Computed values

crystal & space group & system & method & remark & result \\
\hline
monoclinic ZrO$_{2}$ & - & Zr-site Si neighboring the O self-interstitial, charge +1, spin 1/2, about C1 symmetry, nucleus: Zr with 7 O at 2.06 to 2.25 Å, 3.01 Å from the atom with the most spin & r2SCAN on HSE06 geometries & the sign means little, as η is near 1 & ⁹¹Zr nuclear quadrupole coupling constant (NQCC) -23.9 MHz \\
ordered Hf$_{0.5}$Zr$_{0.5}$O$_{2}$ & Pc & Hf-site Ga neighboring an O-site vacancy, polar orthorhombic phase, Hf and Zr in alternate (001) planes, charge 0, spin 1/2, on the O site with 2 Hf and 1 Zr at a mean 2.11 Å, about C1 symmetry, nucleus: Zr with 6 O at 2.01 to 2.19 Å, 3.98 Å from the atom with the most spin & PBEsol on HSE06 geometries & this charge is never the stable one & ⁹¹Zr nuclear quadrupole coupling constant (NQCC) -71.5 MHz; ∫(ρ↑ − ρ↓) dV over the atom's Voronoi cell 0.072 electrons \\